Simulation summary

compound; symmetry; theory; phononic thermal conductivity κph parallel to the crystallographic a axis at 300 K from the BTE at the r2SCAN level [W/(m·K)]; lattice contribution to the thermal conductivity along b at 300 K (Boltzmann transport, r2SCAN meta-GGA) [W/(m·K)]; lattice thermal conductivity κL in the c direction at 300 K from the phonon BTE with the r2SCAN functional [W/(m·K)]; mean free path above which phonons carry half of the heat at 300 K (Boltzmann transport, r²SCAN) [nm]; mean κ_lat at 300 K with no phonon–isotope scattering (r2SCAN phonon BTE) [W/(m·K)]; four-phonon contribution to the total scattering rate of heat-carrying phonons at 300 K (BTE, r2SCAN) [%]
BiGaO3; Pcca; r²SCAN+rVV10; 3.77; 3.23; 1.87; 12.6; 2.97; 12.3